1. 6-atom W cluster on bare β-Si3N4(0001), most stable configuration found, no reaction with the surface: rev-vdW-DF2 (remark: the same calculation in r2SCAN+rVV10 missed its lab check; the intact adatom is only metastable; rests on an intact structure that is metastable against reacting with the surface; the surface is metastable, as it has a lower form) energy per atom to break the cluster up completely into isolated adatoms on the surface -0.01 eV
2. Re_5 supported on CH3-passivated Si(111), every top-layer Si atom capped by a single CH3, most stable configuration found, no reaction with the surface: PBEsol (remark: the same calculation in r2SCAN+rVV10 missed its lab check; rests on an intact structure that is metastable against reacting with the surface) energy per atom to break the cluster up completely into isolated adatoms on the surface 4.43 eV, E_3 + E_2 − EN (adsorbed clusters, N the total number of atoms) 7.38 eV